Simulation summary

r²SCAN predicts that rhombohedral ScZrMoTc3 (R3m) has a logarithmic mean energy of the phonons that couple in r2SCAN of 15.1 meV, a London penetration depth without defects in r2SCAN of 56 nm, a coherence length without defects in r2SCAN of 35 nm, a spread of the superconducting gap over the Fermi surface in r2SCAN of 44 %, a product of λ and the phonons' mean square energy in r2SCAN of 291 meV² and a depairing current density without defects of 90 MA/cm².
r²SCAN predicts that rhombohedral MoB2 has a logarithmic mean energy of the phonons that couple in r2SCAN of 36.6 meV, a London penetration depth without defects in r2SCAN of 37 nm, a coherence length without defects in r2SCAN of 1029 nm and a product of λ and the phonons' mean square energy in r2SCAN of 915 meV².
r²SCAN predicts that tetragonal TiAl2Si (I4/mmm) has a logarithmic mean energy of the phonons that couple in r2SCAN of 25.7 meV, a London penetration depth without defects in r2SCAN of 52 nm, a coherence length without defects in r2SCAN of 231 nm, a spread of the superconducting gap over the Fermi surface in r2SCAN of 93 % and a product of λ and the phonons' mean square energy in r2SCAN of 416 meV².
r²SCAN gives hexagonal Li4Be2GeSi (P-6m2) a logarithmic mean energy of the phonons that couple in r2SCAN of 40.7 meV and a product of λ and the phonons' mean square energy in r2SCAN of 609 meV².